Computed values

clean Si(111)-2×2 with adatoms, reaction SiH3Cl(g) → SiH3* + Cl* (dissociative adsorption; SiH3 goes to the Si rest atom and Cl to the Si adatom) at an adatom and the nearest rest atom (bare Si and bare Si), 1.54 nm² cell by transition-state theory on HSE06-D3(BJ)//r²SCAN+rVV10 (remark: r2SCAN+rVV10 missed its lab check on barriers) -> log10(k/s⁻¹) from the adsorbed state at 800 °C 10.7, log10(k/s⁻¹) from the adsorbed state at 1000 °C 10.8
Si(001)-(2×1):H with one Ge atom in the nearest like top-layer position not directly bonded to the reaction site, which is itself not part of the H coverage, reaction Cl* + H* → HCl(g) (recombinative desorption) at neighbouring atoms of two dimers in one row (Si-Cl and Si-H), 2.36 nm² cell by transition-state theory on HSE06-D3(BJ)//r²SCAN+rVV10 with a ωB97M-V cluster correction (remark: r2SCAN+rVV10 missed its lab check on barriers; a lower path may exist; the saddle may be that of another motion) -> log₁₀ of the first-order rate constant for barrier crossing at 400 °C, in s⁻¹ -9.5, log₁₀ of the first-order rate constant for barrier crossing at 600 °C, in s⁻¹ -3.9, log₁₀ of the first-order rate constant for barrier crossing at 800 °C, in s⁻¹ -0.4, log₁₀ of the first-order rate constant for barrier crossing at 1000 °C, in s⁻¹ 2.0
SiO$_2$(101) surface (α-cristobalite) bearing 4.9 OH/nm² as single silanols, reaction O-Hf(NEt2)3* → O-Hf(NEt2)(NEtCHMe)* + HNEt2 (hydrogen transfer between ligands; following O-H* + Hf(NEt2)4 → O-Hf(NEt2)3* + HNEt2; the grafted Hf is bonded to one O and one OH of the surface), 1.63 nm² cell by transition-state theory on HSE06-D3(BJ)//r²SCAN+rVV10 (remark: not checked against measurements; the products lie above the transition state) -> log₁₀ of the first-order rate constant for barrier crossing at 100 °C, in s⁻¹ -5.9, log₁₀ of the first-order rate constant for barrier crossing at 200 °C, in s⁻¹ -1.9, log₁₀ of the first-order rate constant for barrier crossing at 300 °C, in s⁻¹ 0.7, log₁₀ of the first-order rate constant for barrier crossing at 400 °C, in s⁻¹ 2.6